Simulation summary

Calculations on a nitrogen–germanium defect pair (N_O–Ge_Zr) in monoclinic ZrO2 (P21/c) (charge +3, on the O site with 3 Zr at 2.05 to 2.16 Å, atom: Zr with 6 O at 2.03 to 2.25 Å and 1 N at 2.50 Å, 2.3 Å from the defect) with r2SCAN yield a ground-state partial charge on zirconium from Bader analysis of 2.63 e and a change in Zr Bader charge relative to the perfect crystal of -0.04 e.